DFT results

Formula & Case & Method & Remark & Baseline mean ICOHP per surviving Ir–Ir back bond, prior to modification, surface Ir that goes on to bond 1 added I [eV] & Bond-averaged ICOHP for intact back bonds from surface Ir with 1 added I to neighboring Ir, after modification [eV] \\
\hline
iridium (111) surface, bare before adsorption, with 7.9 × 10¹⁴ I atoms/cm² adsorbed & cell area 0.76 nm² & r²SCAN+rVV10 & from a provisional projection & -1.53 & -1.48 \\